1. ZnGaInO4 (P2/m), F_i defect, ordered cation sublattice, most stable configuration taken separately for each charge state: DFT-r2SCAN (remark: not checked against measurements) Ω_rel at q = 0 9.8 Å³
2. wurtzite BeO (P6_3mc), V_Be–Cu_Be pair, in the energetically most favorable arrangement on its migration route: DFT-r2SCAN (remark: a rival form or path lies close; not checked against measurements) relaxation volume of the defect with charge -2, electron chemical potential at the VBM 12.8 Å³, relaxation volume ΔV_rel of the -2 charge state, Fermi energy at the conduction band edge -3.0 Å³
3. cubic diamond (C), Be_i defect, in the energetically most favorable arrangement on its migration route: DFT-HSE06 (remark: the same calculation in r2SCAN missed its lab check) relaxation volume of the defect with charge +2, electron chemical potential at the VBM 6.1 Å³, relaxation volume ΔV_rel of the +2 charge state, Fermi energy at the conduction band edge 7.8 Å³
4. 4H-SiC (P6_3mc), H_i–P_Si pair, ground-state configuration in each charge state: DD-r²SCAN (remark: the pair may not be bound; not checked against measurements) relaxation volume of the defect with charge +2, electron chemical potential at the VBM -0.2 Å³, relaxation volume ΔV_rel of the +2 charge state, Fermi energy at the conduction band edge 0.7 Å³, ∂E^f/∂ε_biax, (001) plane, tensile ε > 0, q = +2, EF = VBM -50 meV/%, rate of change of the formation energy with uniaxial-stress tensile strain along [100], q = +2, Fermi energy at the valence band edge, lowest value over orientations -47 meV/%, max ∂E_form/∂ε for [100] uniaxial stress, tension positive, maximum taken over orientations, charge state q = +2, εF = VBM 0 meV/%
5. HfZrO4 (Pc), vacancy of Hf next to a vacancy of O, an ordered alloy, in its lowest form at each charge: DFT-HSE06 (remark: not checked against measurements) relaxation volume of the defect with charge -3, electron chemical potential at the VBM 7.2 Å³, relaxation volume ΔV_rel of the -3 charge state, Fermi energy at the conduction band edge 2.0 Å³
6. bixbyite In2O3 (Ia-3), Mn_i defect, in the energetically most favorable arrangement on its migration route: DFT-HSE06 (remark: depends on the cell's size; a rival form or path lies close; not checked against measurements) relaxation volume of the defect with charge +3, electron chemical potential at the VBM 12.7 Å³, relaxation volume ΔV_rel of the +3 charge state, Fermi energy at the conduction band edge 30.5 Å³
7. hcp Co (P63/mmc), In on Co's site: DFT-PBEsol (remark: the same calculation in RPBE missed its lab check) relaxation volume 8.2 Å³, rate of change of formation energy with (001) in-plane biaxial tensile strain -171 meV/%, strain derivative of the defect formation energy under uniaxial tension along [100] -50 meV/%
8. AlAs, O_As defect, ground-state configuration in each charge state: DD-r²SCAN (remark: not checked against measurements) relaxation volume of the defect with charge -1, electron chemical potential at the VBM -24.6 Å³, relaxation volume ΔV_rel of the -1 charge state, Fermi energy at the conduction band edge -21.6 Å³, lower bound over defect orientations of the formation energy change per unit tensile biaxial strain in the (001) plane, charge -1, Fermi level at VBM 68 meV/%, biaxial strain coefficient of the defect formation energy ((001) plane, tensile positive), highest value over all orientations, charge state -1, Fermi energy at the valence-band edge 239 meV/%, rate of change of the formation energy with uniaxial-stress tensile strain along [110], q = -1, Fermi energy at the valence band edge, lowest value over orientations -18 meV/%, max ∂E_form/∂ε for [110] uniaxial stress, tension positive, maximum taken over orientations, charge state q = -1, εF = VBM 123 meV/%